Computed values

Formula; Case; Method; Remark; Result
gas-phase reaction Co(iPr-amd)2 → Co(iPr-amd)(CH3) + CH3CH(CH3)NC(CH3)NCHCH3; iPr-amd: N,N'-diisopropylacetamidinate; ωB97M-V//PBE0-D3(BJ); not checked against measurements; reaction enthalpy at 298 K 242.5 kJ/mol
gas-phase reaction Zn(OiPr)2 + H2S → Zn(OiPr)(SH) + iPrOH; -; ωB97M(2)//PBE0-D3(BJ); not checked against measurements; reaction enthalpy at 298 K -52.0 kJ/mol
gas-phase reaction Ta(OEt)5 + H2 → TaH(OEt)4 + EtOH; -; ωB97M(2)//PBE0-D3(BJ); not checked against measurements; reaction enthalpy at 298 K 125.9 kJ/mol
gas-phase reaction Zr(iBu)4 → ZrH(iBu)3 + Me2C=CH2; -; r²SCAN-D4//PBE0-D3(BJ); not checked against measurements; reaction enthalpy at 298 K 101.9 kJ/mol
gas-phase reaction HfCp2(OiPr)2 → HfCp2(OH)(OiPr) + propene; -; ωB97M-V//PBE0-D3(BJ); not checked against measurements; "reaction enthalpy at 298 K 72.0 kJ/mol; Gibbs energy of reaction at 298 K and 1 bar 14 kJ/mol; Gibbs energy of reaction at 500 K and 1 bar -27 kJ/mol; Gibbs energy of reaction at 700 K and 1 bar -70 kJ/mol"
gas-phase proton-transfer reaction NbF5 + HI → NbF4I + HF; -; r²SCAN-D4//ωB97X-D3(BJ); the same calculation in ωB97M-V missed its lab check on transition metals' reaction enthalpies; reaction enthalpy at 298 K 44.4 kJ/mol
gas-phase reaction Al(Me-amd)Cl2 → Al(Me-amd)Cl + Cl; Me-amd: N,N'-dimethylacetamidinate; rev-vdW-DF2//PBE0-D3(BJ); not checked against measurements; reaction enthalpy at 298 K 497.5 kJ/mol
gas-phase reaction TiCl4 + H2S → TiCl3(SH) + HCl; -; CCSD(T)//PBE0-D3(BJ); not checked against measurements; reaction enthalpy at 298 K 50.8 kJ/mol
the gas-phase reaction P(OiPr)3 + H2O → P(OH)(OiPr)2 + iPrOH; -; CCSD(T)//PBE0-D3(BJ); not checked against measurements; reaction enthalpy at 298 K 15.0 kJ/mol
the gas-phase silylation In(CH3)3 + Si2H6 → In(SiH3)(CH3)2 + SiH3CH3; -; ωB97M-V//ωB97X-D3(BJ); not checked against measurements; "reaction enthalpy at 298 K -48.2 kJ/mol; Gibbs energy of reaction at 100 °C and 1 bar -48.3 kJ/mol; Gibbs energy of reaction at 200 °C and 1 bar -48.1 kJ/mol; Gibbs energy of reaction at 300 °C and 1 bar -47.8 kJ/mol; Gibbs energy of reaction at 400 °C and 1 bar -47.4 kJ/mol"
the gas-phase ligand exchange IrCl(CO)3 + Al(CH3)3 → Ir(CH3)(CO)3 + Al(CH3)2Cl; -; ωB97M-V//ωB97X-D3(BJ); not checked against measurements; "reaction enthalpy at 298 K -52.7 kJ/mol; Gibbs energy of reaction at 100 °C and 1 bar -58.3 kJ/mol; Gibbs energy of reaction at 200 °C and 1 bar -59.8 kJ/mol; Gibbs energy of reaction at 300 °C and 1 bar -61.3 kJ/mol; Gibbs energy of reaction at 400 °C and 1 bar -62.7 kJ/mol"
gas-phase reaction BH2OCH(CH2N(CH3)2)(CH3) → CH3N(CH3)CH2CHCH2 + BH2OH; -; PBE0-D3(BJ); not checked against measurements; "reaction enthalpy at 298 K 124.7 kJ/mol; reaction entropy at 298 K and 1 bar 205 J/(mol K)"
gas-phase reaction SiH3OCH(CH3)2 → SiHOCH(CH3)2 + H2; -; r²SCAN-D4//PBE0-D3(BJ); not checked against measurements; reaction enthalpy at 298 K 189.3 kJ/mol
gas-phase formation of IrHF5 and SiF(CH3)3 from IrF6 and SiH(CH3)3 via ligand exchange; -; PW6B95-D3(BJ)//ωB97X-D3(BJ); "not checked against measurements; strong spin-orbit coupling is left out"; reaction enthalpy at 298 K -165.0 kJ/mol
gas-phase reaction ZnCl2 → ZnCl + Cl; -; r²SCAN-D4//PBE0-D3(BJ); -; reaction enthalpy at 298 K 426.3 kJ/mol
gas-phase reaction TiCl4 + C6H5OH → Ti(OC6H5)Cl3 + HCl; "second reactant: a molecular model of a phenolic hydroxyl; surface modeled: an oxidised carbon mask, or a resist"; r²SCAN-D4//ωB97X-D3(BJ); not checked against measurements; reaction enthalpy at 298 K -8.8 kJ/mol